{"compound": "non-crystalline In-Zn oxide of metal composition In:Zn = 1:2", "system": "Zn atom (bonded to 4 O at 1.96 to 1.99 Å), defect-free, quenched sample 6", "method": "DFT (r2SCAN)", "remark": "such values missed their lab check; a learned potential made the glass", "⁶⁷Zn NQCC (C_Q) [MHz]": -10.2, "quadrupolar asymmetry parameter ηQ": 0.76}
{"compound": "ZB gallium monoarsenide", "system": "point defect Ni_{Ga}, neutral, 3 unpaired electrons, 1e20 defects/cm³, 300 K, relaxation-time approximation", "method": "PBEsol (partly with r2SCAN force constants) + T-matrix and Boltzmann transport", "remark": "the same calculation in r2SCAN missed its lab check; leaves out scattering by the defect's spin or reorientation; from a small supercell, whose images affect the defect strongly; sensitive to a small gap between the defect's levels", "phonon frequency f_50 at 50% of the accumulated κph [THz]": 1.5, "phonon MFP Λ at κ_cum/κL = 50% [nm]": 210}
{"compound": "AlN:Zn,Mo (25 and 8.33 cat%, respectively), layered hexagonal structure with the layers fixed flat", "system": "stress-free, one quasi-random Al32Zn12Mo4N48 cell", "method": "DFT (PBEsol)", "remark": "not checked against measurements; an electronic state is unsure", "lattice parameter a [angstrom]": 3.341, "c lattice parameter [angstrom]": 4.315}
{"compound": "TiSi2", "space_group": "Cmcm", "system": "Ar migration by the interstitial mechanism, on the way Ar takes a site of Si and pushes that atom out", "method": "RPBE on rescaled r2SCAN geometries", "remark": "not checked against measurements; the lowest interstitial has a host atom off its site, which may take a high barrier to reach; the small cell strains the interstitial, raising its energy; the small cell strains the saddle, raising its energy; one hop wasn't confirmed by a DFT saddle, so a barrier may be higher; a lower path may have been missed; reaching this path from the most stable site may cost more", "Em along [001] (no ZPE) [eV]": 0.81, "Em along [001] (incl. r2SCAN ZPE) [eV]": 0.79}
{"compound": "the second intermediate in the aqueous cleavage of the Si-O bond of SiF3-OSi(OH)3 (a cluster model of SiO2) by acid hydrolysis with H3O⁺", "system": "6 further explicit waters, etchant at 1 mol/L, associative path; at this point: adduct", "method": "B3LYP-D4/C-PCM", "internuclear distance of the scissile Si–O bond to the leaving group [angstrom]": 1.855}
{"compound": "non-crystalline Ga-Zn oxide of metal composition Ga:Zn = 2:1", "system": "O atom (neighbours Ga at 1.85 Å (which has 4 O), Zn at 1.87 Å (3 O), Zn at 1.96 Å (4 O); 2.86 Å from the defect) at an O vacancy holding one H (charge +1; as H on metal; the missing O was bonded to 2 Ga and 1 Zn; nearest metals Ga at 2.1 Å, Zn at 2.4 Å, Ga at 2.5 Å, Ga at 2.6 Å and Zn at 3.2 Å)", "method": "DFT (r2SCAN)", "remark": "such values missed their lab check; a learned potential made the glass", "¹⁷O quadrupole coupling C_Q (eQV_zz/h) [MHz]": 5.96, "quadrupolar asymmetry parameter ηQ": 0.36}
{"compound": "4H-carborundum", "space_group": "P6₃mc, hexagonal", "system": "F-for-C substitution adjacent to a vanadium-for-Si substitution, 4H polytype, charge +1, spin 3/2, on the hexagonal site of C and the quasi-cubic site of Si, about C1 symmetry, nucleus: Si with 4 C at 1.87 to 1.89 Å, 5.31 Å from the atom with the most spin", "method": "r2SCAN on HSE06 geometries", "remark": "this charge is never the stable one; a state with opposed spins is lower; the ground state is unsure; the isotropic part lacks core polarization", "Fermi-contact hyperfine coupling a for silicon-29 [MHz]": -15.3, "²⁹Si anisotropic hyperfine parameter b (with A∥ = a + 2b) [MHz]": -1.20}
{"compound": "clean W(110)", "system": "band of the twist of CH2 bonded to C and S (mixed with the rock of CH3 bonded to C; one mode per cell) at the reacting site after the step EtSH → SEt* + H* (EtSH dissociates at a bond to H), 1.1 nm² cell", "method": "DFT (PBEsol)", "remark": "not checked against measurements; the product may have lower forms", "surface-normal component of the infrared intensity per cell [km/mol]": 0.3}
{"compound": "calcium-doped zinc blende ZnS, 25 at.% on the cation sublattice", "system": "stress-free, one quasi-random Zn36Ca12S48 cell", "method": "r2SCAN+rVV10", "remark": "not checked against measurements", "lattice parameter a [angstrom]": 5.554}
{"compound": "bare Pd(111)", "system": "C atom (bonded to N and 2 C, and to Pd of the surface) of intact adsorbed aniline, coverage 0.95 per nm²", "method": "PBEsol ΔSCF on r2SCAN+rVV10 geometries", "remark": "not checked against measurements", "core-level C 1s binding-energy shift (relative to C bonded to N and 2 C in gaseous aniline, after adding the adsorbate-free surface's work function) [eV]": -0.39}
{"compound": "amorphous In-Ga-Zn-O (In:Ga:Zn = 1:4:1)", "system": "Ga atom (bonded to 5 O; to 6 O without the defect; 2.18 Å from the defect) at an O vacancy holding one H (charge -1; as H on metal; the missing O was bonded to 1 In, 1 Ga and 2 Zn; nearest metals Zn at 1.9 Å, Zn at 2.0 Å, Ga at 2.2 Å, In at 2.2 Å and Ga at 3.4 Å)", "method": "HSE06 on r2SCAN geometries", "remark": "such values missed their lab check; a learned potential made the glass; metals trap two of the electrons, and in HSE06 such forms are almost never as stable as charge +1; includes a lasting rearrangement of the glass", "NQCC C_Q for Ga-71 [MHz]": 19.2}
{"compound": "the aqueous oxidation of the Si-Si bond of SiH2(SiH3)-SiH3 (a cluster model of silicon) by H2O2", "system": "1 further explicit water, etchant at 1 mol/L, multistep oxidation", "method": "ωB97M-V/SMD//B3LYP-D4", "remark": "this method missed its lab check", "E_elec(RC) rel. to isolated reactants [kJ mol⁻¹]": -15.0, "ΔE‡_el (separated reactants → TS1, Si-O bond formation) [kJ mol⁻¹]": 83.7, "electronic energy of the intermediate relative to separated reactants, bond intact [kJ mol⁻¹]": 82.6, "electronic energy of the second transition state relative to the separated reactants (Si-O forms, Si-Si breaks and O-O breaks) [kJ/mol]": 85.4, "electronic energy of the product complex relative to the isolated reactants [kJ mol⁻¹]": -514.7}
{"compound": "SiH₂CH₃ on CoSi(100) (Co/Si termination) precovered by 1,4-diisopropyl-1,4-diazabutadiene at 0.6 per nm²", "system": "1.56 nm² cell, iPr-dad: 1,4-diisopropyl-1,4-diazabutadiene", "method": "rev-vdW-DF2", "shortest Si-Co distance (adsorbate Si, surface Co) [angstrom]": 2.28, "minimum Si-Si bond length between adsorbate and surface [angstrom]": 2.79, "shortest H-Co distance (adsorbate H, surface Co) [angstrom]": 1.57, "C-H bond length of the adsorbed species [angstrom]": 1.10, "C-Si bond length of the adsorbed species [angstrom]": 1.89, "longest silicon-hydrogen bond length in the adsorbate [angstrom]": 1.78}
{"compound": "amorphous In-Ga-Zn-O (In:Ga:Zn = 5:1:3)", "system": "O atom (bonded to 4 In; 3.88 Å from the defect) at interstitial H (charge +1; as a hydroxyl; nearest metals In at 2.6 Å, In at 2.6 Å, In at 2.7 Å, In at 2.7 Å and In at 2.8 Å)", "method": "LAK on r2SCAN geometries", "remark": "such values missed their lab check; a learned potential made the glass; the sign means little, as η is near 1", "¹⁷O quadrupole coupling C_Q (eQV_zz/h) [MHz]": -0.95}
{"compound": "Ni substitution at W paired with a neighbouring H adatom, free-standing 2D 2H-WS₂", "method": "hybrid DFT (HSE06)", "remark": "such sites, shapes and spins missed their lab check", "Bader charge on Ni (q = 0) [e]": 0.62, "dNN(H–S), q = 0 [angstrom]": 1.35, "Δz of H above the outermost atomic plane (q = 0) [angstrom]": 1.11, "Bader charge on H (q = 0) [e]": 0.01, "dNN(Ni–S), q = -1 [angstrom]": 2.20, "Bader charge on Ni (q = -1) [e]": 0.53}
{"compound": "fluorinated MgO(111) with 13.1 bridging fluorine atoms per nm², after uptake of 4.4 HF per nm²", "system": "0.92 nm² cell", "method": "r2SCAN+rVV10", "remark": "a rebuilt layer, which a real surface needn't reach", "avg. Bader partial charge prior to modification, surface Mg binding 1 added F [e]": 1.75, "mean net atomic charge (Bader) after modification, surface Mg with 1 added F neighbours [e]": 1.75, "average length of intact back bonds to F and O before modification, for surface Mg that bonds to 1 added F [angstrom]": 2.078, "avg. length of intact Mg–F/Mg–O back bonds, after modification, surface Mg with 1 added F [angstrom]": 2.066}
{"compound": "CaTiO₃ in the perovskite structure with 4 Na and 4 Nb substituting for Ca and Ti, respectively, per 8 f.u.", "system": "one quasi-random cell, stress-free, space group P1, pseudocubic axes a ≤ b ≤ c", "method": "PBEsol on r2SCAN+rVV10 geometries", "remark": "not checked against measurements", "mean Born effective charge Z*aa of Ca [e]": 2.40, "site-averaged b-axis Born effective charge of calcium [e]": 2.44, "⟨Z*cc⟩ of Ca [e]": 2.42, "mean Born effective charge Z*aa of Na [e]": 1.10, "site-averaged b-axis Born effective charge of sodium [e]": 1.09, "⟨Z*cc⟩ of Na [e]": 1.11}
{"compound": "aqueous cleavage of the Si-O bond of Si(CH=CH2)(CH3)2-OSiH3 (a cluster model of a silylated oxide or low-k film) by OH⁻", "system": "3 further explicit waters, etchant at 1 mol/L, associative path", "method": "ωB97M-V/SMD//B3LYP-D4", "remark": "this method missed its lab check; the change with temperature is unreliable", "activation free energy at 80 °C (largest rise from the reactants or any earlier minimum) [kJ mol⁻¹]": 74.5, "log10 k (Eyring, per bond, k in s⁻¹, 80 °C, 1 M etchant)": 1.8}
{"compound": "O vacancy with one H inside, in amorphous SnZnO (cation ratio Sn:Zn = 2:1)", "method": "DFT (r2SCAN)", "remark": "a learned potential made the glass; not checked against measurements; in r2SCAN it would probably ionise first at some sites", "site-to-site standard deviation of the minimum single-hop barrier from metal-bound H to a hydroxyl, q = +1 [eV]": 0.57}
{"compound": "Si-CH₃-terminated α-cristobalite SiO₂(101) at 4.9 groups nm⁻²", "system": "etch step (*O)3Si(CH3) + HF(g) → (*O)2SiF(CH3) + *OH (HF breaking the Si-O back bond), 1.63 nm² cell", "method": "HSE06-D3(BJ)//r2SCAN+rVV10", "computed HOMO–LUMO gap of the thin slab before the step, including surface states [eV]": 7.37, "slab HOMO energy vs. vacuum before the reaction step [eV]": -8.13, "E_LUMO − E_vac of the slab before reaction [eV]": -0.77, "computed gap between the highest occupied and lowest unoccupied levels of the thin slab with adsorbed products, including surface states [eV]": 7.28}
{"compound": "amorphous In-Ga oxide (In:Ga = 2:1)", "system": "H on metal at interstitial H (charge -1)", "method": "DFT (r2SCAN)", "remark": "such values missed their lab check, which had only other elements; a learned potential made the glass; some sites aren't minima in HSE06; some sites include a lasting rearrangement of the glass; most sites probably have a lower form", "mean abs(C_Q) for ²H over 32 sites [MHz]": 0.059, "minimum magnitude of the ²H quadrupolar coupling constant C_Q over 32 sites [MHz]": 0.034, "magnitude of the ²H NQCC C_Q, highest of 32 sites [MHz]": 0.095, "1σ dispersion in the magnitude of C_Q (e²qQ/h) for ²H over 32 sites [MHz]": 0.016, "mean ²H abs(C_Q), 3 sites bonded to 1 Ga [MHz]": 0.078, "mean ²H abs(C_Q), 4 sites bonded to 1 In [MHz]": 0.054}
{"compound": "gaseous GeMe3(iPr)", "system": "name: isopropyltrimethylgermane", "method": "G0W0@ωB97X-D3(BJ)//ωB97X-D3(BJ)", "ionization energy of occupied level 7, counted from the highest, degenerate levels grouped [eV]": 14.3, "ionization energy of occupied level 8, counted from the highest, degenerate levels grouped [eV]": 14.8, "ionization energy of occupied level 9, counted from the highest, degenerate levels grouped [eV]": 15.3, "ionization energy of occupied level 10, counted from the highest, degenerate levels grouped [eV]": 16.2, "ionization energy of occupied level 11, counted from the highest, degenerate levels grouped [eV]": 19.1}
{"compound": "W(CO)6 adsorbed on bare AlN(10-10)", "system": "coverage 1.08 per nm², intact", "method": "r2SCAN+rVV10", "remark": "at best metastable, as a reacted form is lower in r2SCAN+rVV10; a bond of the surface opens", "shortest adsorbate–surface O–Al distance [angstrom]": 1.77, "shortest adsorbate–surface C–N distance [angstrom]": 1.35, "largest-magnitude change in C-O bond length on adsorption (signed) [angstrom]": 0.184, "largest-magnitude change in W-C bond length on adsorption (signed) [angstrom]": 0.173}
{"compound": "HF-mediated cleavage of the Si(CH₃)₂-O Si-O bond in ring Si(CH₃)₂O(SiH₂O) (low-k organosilicate cluster model), in water", "system": "3 further explicit waters, etchant at 1 mol/L, associative path", "method": "ωB97M-V/SMD//B3LYP-D4", "remark": "this method missed its lab check; a structure keeps a stray imaginary mode", "gas-phase electronic energy component of the Gibbs free energy of activation at 25 °C [kJ mol⁻¹]": -8.3, "implicit solvation contribution to the free energy barrier at 25 °C [kJ mol⁻¹]": -3.6, "ΔZPE term of the free-energy barrier ΔG‡ at 25 °C [kJ mol⁻¹]": 0.7, "thermal correction to ΔH‡ at 25 °C (ZPE not included) [kJ mol⁻¹]": 1.7, "entropic barrier −TΔS‡ at 25 °C [kJ mol⁻¹]": 45.7}